gaseous RhF5, name: rhodium pentafluoride by G0W0@ωB97X-D3(BJ)//ωB97X-D3(BJ) (remark: not checked against measurements) => binding energy of occupied level 7 counted down from the HOMO, degenerate levels counted once 15.8 eV, binding energy of occupied level 8 counted down from the HOMO, degenerate levels counted once 15.9 eV, binding energy of occupied level 9 counted down from the HOMO, degenerate levels counted once 16.4 eV, binding energy of occupied level 10 counted down from the HOMO, degenerate levels counted once 16.9 eV, binding energy of occupied level 11 counted down from the HOMO, degenerate levels counted once 17.4 eV, binding energy of occupied level 12 counted down from the HOMO, degenerate levels counted once 18.1 eV
gaseous SiCl(NH3), name: amminechlorosilicon by G0W0@ωB97X-D3(BJ)//ωB97X-D3(BJ) (remark: not checked against measurements) => binding energy of occupied level 7 counted down from the HOMO, degenerate levels counted once 16.2 eV, binding energy of occupied level 8 counted down from the HOMO, degenerate levels counted once 16.6 eV, binding energy of occupied level 9 counted down from the HOMO, degenerate levels counted once 18.9 eV, binding energy of occupied level 10 counted down from the HOMO, degenerate levels counted once 24.1 eV, binding energy of occupied level 11 counted down from the HOMO, degenerate levels counted once 30.0 eV
gaseous BMe2(NiPr2), name: (diisopropylamino)dimethylborane by G0W0@ωB97X-D3(BJ)//ωB97X-D3(BJ) => binding energy of occupied level 7 counted down from the HOMO, degenerate levels counted once 12.8 eV, binding energy of occupied level 8 counted down from the HOMO, degenerate levels counted once 13.1 eV, binding energy of occupied level 9 counted down from the HOMO, degenerate levels counted once 13.2 eV, binding energy of occupied level 10 counted down from the HOMO, degenerate levels counted once 13.6 eV, binding energy of occupied level 11 counted down from the HOMO, degenerate levels counted once 14.0 eV, binding energy of occupied level 12 counted down from the HOMO, degenerate levels counted once 14.2 eV
gaseous GaBr2, name: gallium dibromide by G0W0@ωB97X-D3(BJ)//ωB97X-D3(BJ) (remark: not checked against measurements) => binding energy of occupied level 7 counted down from the HOMO, degenerate levels counted once 12.5 eV, binding energy of occupied level 8 counted down from the HOMO, degenerate levels counted once 14.5 eV, binding energy of occupied level 9 counted down from the HOMO, degenerate levels counted once 15.1 eV, binding energy of occupied level 10 counted down from the HOMO, degenerate levels counted once 23.9 eV, binding energy of occupied level 11 counted down from the HOMO, degenerate levels counted once 24.2 eV, binding energy of occupied level 12 counted down from the HOMO, degenerate levels counted once 27.6 eV
gaseous SiMe(OEt), name: ethoxo(methyl)silicon by G0W0@ωB97X-D3(BJ)//ωB97X-D3(BJ) => binding energy of occupied level 7 counted down from the HOMO, degenerate levels counted once 14.2 eV, binding energy of occupied level 8 counted down from the HOMO, degenerate levels counted once 14.8 eV, binding energy of occupied level 9 counted down from the HOMO, degenerate levels counted once 16.3 eV, binding energy of occupied level 10 counted down from the HOMO, degenerate levels counted once 17.4 eV
gaseous Co(CO)2(NO)(NH3), name: amminedicarbonyl(nitrosyl)cobalt by G0W0@ωB97X-D3(BJ)//ωB97X-D3(BJ) (remark: not checked against measurements; spin-contaminated) => binding energy of occupied level 7 counted down from the HOMO, degenerate levels counted once 13.1 eV, binding energy of occupied level 8 counted down from the HOMO, degenerate levels counted once 13.3 eV, binding energy of occupied level 9 counted down from the HOMO, degenerate levels counted once 13.9 eV, binding energy of occupied level 10 counted down from the HOMO, degenerate levels counted once 14.0 eV, binding energy of occupied level 11 counted down from the HOMO, degenerate levels counted once 14.4 eV, binding energy of occupied level 12 counted down from the HOMO, degenerate levels counted once 14.6 eV
gaseous RuF2Cl, name: chlorodifluororuthenium by G0W0@ωB97X-D3(BJ)//ωB97X-D3(BJ) (remark: not checked against measurements) => binding energy of occupied level 7 counted down from the HOMO, degenerate levels counted once 12.7 eV, binding energy of occupied level 8 counted down from the HOMO, degenerate levels counted once 12.9 eV, binding energy of occupied level 9 counted down from the HOMO, degenerate levels counted once 13.5 eV, binding energy of occupied level 10 counted down from the HOMO, degenerate levels counted once 13.7 eV, binding energy of occupied level 11 counted down from the HOMO, degenerate levels counted once 14.5 eV, binding energy of occupied level 12 counted down from the HOMO, degenerate levels counted once 14.6 eV
gaseous PH(CF3), name: hydrido(trifluoromethyl)phosphorus by G0W0@ωB97X-D3(BJ)//ωB97X-D3(BJ) (remark: not checked against measurements) => binding energy of occupied level 7 counted down from the HOMO, degenerate levels counted once 17.0 eV, binding energy of occupied level 8 counted down from the HOMO, degenerate levels counted once 18.0 eV, binding energy of occupied level 9 counted down from the HOMO, degenerate levels counted once 18.4 eV, binding energy of occupied level 10 counted down from the HOMO, degenerate levels counted once 20.3 eV, binding energy of occupied level 11 counted down from the HOMO, degenerate levels counted once 21.4 eV, binding energy of occupied level 12 counted down from the HOMO, degenerate levels counted once 21.9 eV
gaseous SiF3, name: silicon trifluoride by G0W0@ωB97X-D3(BJ)//ωB97X-D3(BJ) (remark: not checked against measurements) => binding energy of occupied level 7 counted down from the HOMO, degenerate levels counted once 18.6 eV, binding energy of occupied level 8 counted down from the HOMO, degenerate levels counted once 20.5 eV, binding energy of occupied level 9 counted down from the HOMO, degenerate levels counted once 38.1 eV, binding energy of occupied level 10 counted down from the HOMO, degenerate levels counted once 38.9 eV
gaseous 2-C4F8, name: (E)-octafluoro-2-butene by G0W0@ωB97X-D3(BJ)//ωB97X-D3(BJ) => binding energy of occupied level 7 counted down from the HOMO, degenerate levels counted once 17.6 eV, binding energy of occupied level 8 counted down from the HOMO, degenerate levels counted once 17.9 eV, binding energy of occupied level 9 counted down from the HOMO, degenerate levels counted once 18.4 eV, binding energy of occupied level 10 counted down from the HOMO, degenerate levels counted once 19.6 eV
gaseous MoOCl(OtBu), name: (tert-butoxo)chlorooxomolybdenum by G0W0@ωB97X-D3(BJ)//ωB97X-D3(BJ) (remark: not checked against measurements) => binding energy of occupied level 7 counted down from the HOMO, degenerate levels counted once 11.5 eV, binding energy of occupied level 8 counted down from the HOMO, degenerate levels counted once 12.2 eV, binding energy of occupied level 9 counted down from the HOMO, degenerate levels counted once 12.3 eV, binding energy of occupied level 10 counted down from the HOMO, degenerate levels counted once 13.0 eV, binding energy of occupied level 11 counted down from the HOMO, degenerate levels counted once 13.1 eV, binding energy of occupied level 12 counted down from the HOMO, degenerate levels counted once 13.4 eV
gaseous Mo(CO)4(py), name: tetracarbonyl(pyridine)molybdenum by G0W0@ωB97X-D3(BJ)//ωB97X-D3(BJ) (remark: not checked against measurements) => binding energy of occupied level 7 counted down from the HOMO, degenerate levels counted once 13.6 eV, binding energy of occupied level 8 counted down from the HOMO, degenerate levels counted once 14.0 eV, binding energy of occupied level 9 counted down from the HOMO, degenerate levels counted once 14.1 eV, binding energy of occupied level 10 counted down from the HOMO, degenerate levels counted once 14.4 eV, binding energy of occupied level 11 counted down from the HOMO, degenerate levels counted once 15.0 eV, binding energy of occupied level 12 counted down from the HOMO, degenerate levels counted once 15.0 eV
gaseous Ru(PhEt)(C4H6), name: (butadiene)(ethylbenzene)ruthenium by G0W0@ωB97X-D3(BJ)//ωB97X-D3(BJ) (remark: not checked against measurements) => binding energy of occupied level 7 counted down from the HOMO, degenerate levels counted once 10.6 eV, binding energy of occupied level 8 counted down from the HOMO, degenerate levels counted once 12.2 eV, binding energy of occupied level 9 counted down from the HOMO, degenerate levels counted once 12.6 eV, binding energy of occupied level 10 counted down from the HOMO, degenerate levels counted once 13.1 eV, binding energy of occupied level 11 counted down from the HOMO, degenerate levels counted once 13.4 eV, binding energy of occupied level 12 counted down from the HOMO, degenerate levels counted once 14.3 eV
gaseous Ta(SiCl3)Cl4, name: tetrachloro(trichlorosilyl)tantalum by G0W0@ωB97X-D3(BJ)//ωB97X-D3(BJ) (remark: not checked against measurements) => binding energy of occupied level 7 counted down from the HOMO, degenerate levels counted once 13.4 eV, binding energy of occupied level 8 counted down from the HOMO, degenerate levels counted once 13.9 eV, binding energy of occupied level 9 counted down from the HOMO, degenerate levels counted once 13.9 eV, binding energy of occupied level 10 counted down from the HOMO, degenerate levels counted once 14.4 eV, binding energy of occupied level 11 counted down from the HOMO, degenerate levels counted once 14.8 eV, binding energy of occupied level 12 counted down from the HOMO, degenerate levels counted once 14.9 eV
gaseous Mo(EtCp)(CO)2(NO), name: dicarbonyl(ethylcyclopentadienyl)(nitrosyl)molybdenum by G0W0@ωB97X-D3(BJ)//ωB97X-D3(BJ) (remark: not checked against measurements) => binding energy of occupied level 7 counted down from the HOMO, degenerate levels counted once 14.1 eV, binding energy of occupied level 8 counted down from the HOMO, degenerate levels counted once 14.6 eV, binding energy of occupied level 9 counted down from the HOMO, degenerate levels counted once 14.9 eV, binding energy of occupied level 10 counted down from the HOMO, degenerate levels counted once 15.1 eV, binding energy of occupied level 11 counted down from the HOMO, degenerate levels counted once 15.4 eV, binding energy of occupied level 12 counted down from the HOMO, degenerate levels counted once 15.9 eV
gaseous BH2Et, name: ethylborane by G0W0@ωB97X-D3(BJ)//ωB97X-D3(BJ) => binding energy of occupied level 7 counted down from the HOMO, degenerate levels counted once 17.0 eV